Simulation summary

Q: What does r²SCAN+U give for CuPdPt2O7 (Cmmm)?
A: The largest site-resolved magnetic moment is 0.63 μ_B, the magnetization is 0.00 T and the energy by which FM order is favored over the best competing order is -16 meV per magnetic atom.

Task: estimate the r²SCAN result for PdAu₂Be₃ (No. 99).
Answer: cell volume per atom 12.3 Å³/atom

Task: estimate the HSE06 result for Y₂TeS₂ (No. 164).
Answer: calculated bandgap 2.43 eV

Q: What does HSE06 give for TiGe₇O₁₆ (No. 65)?
A: The net magnetic moment μ is 0.00 μB per atom.

Task: estimate the r²SCAN result for Sc₂₃VO₃₂ (No. 123).
Answer: bulk modulus B 194 GPa

Q: What does HSE06, with r²SCAN's spin-orbit correction give for PdSiS₃ (No. 12)?
A: The calculated energy gap of the photodiode's absorbing layer is 2.33 eV.

Task: estimate the r²SCAN+rVV10 result for K₂MoO₄ (201̄) (No. 12).
Answer: surface energy σ 0.34 J/m2

Task: estimate the r²SCAN result for SrWO₄ (No. 141).
Answer: net magnetic moment μ 0.00 μB per atom

Q: What does r²SCAN give for RuBe₃ (001) (No. 139)?
A: The work function Φ is 3.96 eV.

Task: estimate the r²SCAN result for LaAgO2 (R-3m).
Answer: density 5.95 g/cm³, energy relative to competing phases 23 meV/atom and cohesive energy Ec 5.49 eV atom⁻¹

Task: estimate the r²SCAN result for ScNbO₄ (No. 18).
Answer: ion-clamped dielectric constant 5.40, frequency of the lowest Γ-point optical mode 86 cm-1, frequency of the highest optical mode at the Γ point (LO–TO splitting included) 819 cm-1 and average frequency ω_avg of the polar lattice vibrations 110 cm-1

Q: What does PBEsol give for RbK₃O (No. 51)?
A: The net magnetic moment μ is 0.00 μB per atom.

Q: What does HSE06 give for zinc-blende RuC?
A: The calculated direct band gap is 1.78 eV, the calculated band gap in the presence of spin-orbit coupling is 1.28 eV, the density is 8.23 g/cm³ and the energy relative to competing phases is 373 meV/atom.

Task: estimate the PBEsol result for ScTiOs₂ (100) (No. 225).
Answer: surface energy σ 2.97 J/m2

Task: estimate the r²SCAN result for AgPSe (Cmc21).
Answer: net magnetic moment μ 0.00 μB per atom

Task: estimate the r²SCAN result for half-Heusler ZrPdGe.
Answer: elastic shear modulus 59 GPa and Young modulus 156 GPa

Q: What does r²SCAN give for PdScTe (No. 62)?
A: The calculated bandgap is 0.00 eV.

Q: What does HSE06 give for ZnInAl2As3Se (Pm)?
A: The formation enthalpy is -0.59 eV atom⁻¹.

Task: estimate the HSE06 result for orthorhombic CsPbCl₃ (No. 62).
Answer: calculated direct band gap 3.13 eV

Task: estimate the r²SCAN result for Sc₃BiSb₂ (No. 71).
Answer: bulk modulus B 68 GPa

Task: estimate the LDA result for Hf₂Zr₅NbN₈ (No. 71).
Answer: spin-fluctuation contribution μs to the electron-electron repulsion 0.07

Task: estimate the r²SCAN result for BeWSiO₆ (No. 149).
Answer: density 6.88 g/cm³, energy relative to competing phases 224 meV/atom and cohesive energy Ec 6.20 eV atom⁻¹

Task: estimate the HSE06 result for tetragonal LiBO₂ (temperature: 300, grain: 20).
Answer: largest eigenvalue of the κl tensor at room temperature (HSE06 + BTE) 38.21 W m⁻¹ K⁻¹, average isotopically pure lattice thermal conductivity at room temperature (BTE, HSE06) 37.45 W m⁻¹ K⁻¹, Γ_4ph/Γ_total of heat-carrying modes (300 K, BTE, HSE06) 4.1 %, phonon mean-free-path at a normalised accumulated thermal conductivity of 0.5 at room temperature (Peierls–Boltzmann equation, HSE06) 74.2 nm, aa component of the lattice thermal conductivity tensor at room temperature (phonon Boltzmann equation, DFT-HSE06) 35.15 W m⁻¹ K⁻¹ and κL along b at room temperature (BTE, HSE06) 35.15 W m⁻¹ K⁻¹

Q: What does PBEsol give for the (10-12) surface of Nb4As3Se (P-6m2)?
A: The surface energy σ is 2.00 J/m2.

Task: estimate the r²SCAN+rVV10 result for Ba5Pd4Cu4 (R-3m).
Answer: cell volume per atom 28.0 Å³/atom

Task: estimate the r²SCAN+U result for BaCuVO4 (P21).
Answer: cell volume per atom 15.8 Å³/atom

Q: What does r²SCAN give for stannite Ag₂CdGeSe₄?
A: The bulk modulus B is 53 GPa.

Q: What does r²SCAN give for MnBeB₃ (No. 10)?
A: The formation enthalpy is -0.12 eV atom⁻¹.

Q: What does r²SCAN give for the (118) surface of Sr10Mg5W3Mo2O30 (I4/m)?
A: The surface energy σ is 1.32 J/m2.

Q: What does derived from AMSET without the carriers' screening of phonons (r²SCAN's bands fitted to HSE06's, with spin-orbit coupling), and from the phonons' Boltzmann equation (r²SCAN+rVV10) give for AuAlSnTe₄ (No. 5)?
A: The dimensionless figure of merit at 600 K, optimized over hole concentration, with the phonon thermal conductivity scaled from 300 K is 0.75.

Q: What does DD-r²SCANH give for Mg2SiO4 (Cmc21)?
A: The calculated bandgap is 8.78 eV.
Experimentally, Mg2SiO4 (forsterite, Pnma) has a band gap of 8.4 eV (single crystal).

Q: What does r²SCAN give for Cu2ZnGaSi2P3S3 (P31)?
A: The density is 3.81 g/cm³, the energy relative to competing phases is 26 meV/atom and the cohesive energy Ec is 3.89 eV atom⁻¹.